Computed values

a-Al2O3 (7.2 OH/nm²), surface O atom (bonded to 2 Al; 2.7 Å below the adsorbate-free surface's top heavy atom) beside reacted OH (turned into H2O (with H from the slab, on Al)), coverage 0.90 per nm²; r2SCAN+rVV10 (remark: one small patch, and a learned potential made the glass; the surface is metastable, as it has a lower form; other products may be lower); shortest O-Al bond distance 1.86 angstrom; longest O–Al bond length 1.89 angstrom